DFT results

pristine NiSi(010) in the Pnma setting with b as the smallest lattice parameter, surface Ni atom (bonded to 4 Si, and to Si of the adsorbate; level with the adsorbate-free surface's top heavy atom) beside reacted Si2H6 (split into H4Si2 (on Ni) and 2 × H (on Si)), θ = 0.89 nm⁻²; RPBE ΔSCF on r2SCAN+rVV10 geometries (remark: its lab check passed, but had no case like this; the thin slab distorts; the surface is metastable, as it has a lower form; its calibration, in a metal, may not carry over; other products may be lower); Ni 2p3/2 BE (vs. EF, one-point calibration to experiment) 853.29 eV
bare NiAl(110), surface Ni atom (bonded to 6 Al and 4 Ni, and to Mo of the adsorbate; 0.2 Å below the adsorbate-free surface's top heavy atom) beside reacted MoOCl4 (split into Cl3MoO (on Al and Ni) and Cl (on Al and Ni)), coverage 1.08 per nm²; RPBE ΔSCF on r2SCAN+rVV10 geometries (remark: its lab check passed, but had no case like this; other products may be lower); Ni 2p3/2 BE (vs. EF, one-point calibration to experiment) 853.31 eV; EB(Ni 2p3/2) − EB(substrate Ni 2p3/2) 0.44 eV